Computed values

1. monoclinic Au3Ge2Sn2(001) surface (C2/m, no. 12), 6.2 Å film: HSE WF 4.17 eV
2. PtSn2 (P21/c), (010) surface, 9.9 Å film: r²SCAN WF 4.28 eV
3. monoclinic Au6La(100) surface (C2/c, no. 15), 7.7 Å film: HSE WF 4.57 eV
4. tetragonal Nb2Ni(101) surface (I4/mcm, no. 140), 11.4 Å film: r²SCAN WF 4.14 eV
5. rhombohedral CCrTi(11-20) surface (R3m, no. 160), 10.3 Å film: MS-B86bl WF 3.02 eV
6. cubic AuInZr(110) surface (F-43m, no. 216), 6.8 Å film: r²SCAN WF 4.17 eV
7. SrMgPd2 (R-3m), (11-20) surface, 6.8 Å film: HSE03 WF 3.40 eV
8. monoclinic AsMoP(110) surface (C2/m, no. 12), 5.9 Å film: r²SCAN+SOC WF 4.83 eV
9. tetragonal Co4MnNi4(100) surface (I4/mmm, no. 139), 3.7 Å film: r²SCAN WF 4.25 eV
10. Ca3Ir2Zn3 (Cmcm), (001) surface, 14.8 Å film: r²SCAN+SOC WF 3.87 eV
11. FePd5, (010)-oriented film, about 11 Å thick, with Ni for the outermost Pd: HSE (remark: doubtful: the result may owe much to the strain of another method's geometry) WF 3.75 eV
12. cubic IrNiSi(110) surface (F-43m, no. 216), 15.4 Å film: HSE WF 5.09 eV
13. ZrPd2Cu, (100) film, about 8 Å thick ({110} on the underlying tetragonal axes), with Ag for the outermost Cu: r²SCAN WF 4.21 eV
14. tetragonal AgAuSc(100) surface (P4/nmm, no. 129), 8.8 Å film: optB88-vdW WF 4.10 eV
15. tetragonal Ir2PdSi2(100) surface (P4/mbm, no. 127), 7.0 Å film: DFT-LDA WF 5.30 eV
16. hexagonal AgHfZn(10-10) surface (P-62m, no. 189), 13.4 Å film: HSE WF 4.14 eV
17. tetragonal CoGe2Ti(100) surface (P4/nmm, no. 129), 3.7 Å film: r²SCAN+rVV10 WF 4.64 eV
18. Mo3MnAl2C2 (P3m1), (11-20) surface, 5.9 Å film: r²SCAN (remark: doubtful) WF 4.06 eV
19. tetragonal Al4NbRu5(110) surface (P4/mmm, no. 123), 6.4 Å film: HSEsol+SOC WF 4.78 eV
20. orthorhombic Mg2RhSr(001) surface (Cmcm, no. 63), 8.0 Å film: r²SCAN+SOC WF 3.47 eV
21. tetragonal GaSc2Sn3(001) surface (I41/amd, no. 141), 15.1 Å film: HISS WF 4.14 eV
22. In2S5Zn2, neutral zinc vacancy (site 2 of 2) in a sheet, 36-atom cell: GGA-PBEsol (remark: doubtful) WF 6.76 eV
23. tetragonal Al2Au2Sr(100) surface (P4/nmm, no. 129), 4.4 Å film: r²SCAN WF 3.31 eV
24. tetragonal Hf5In3(110) surface (P4/mmm, no. 123), 6.5 Å film: r²SCAN+D3(BJ) WF 3.98 eV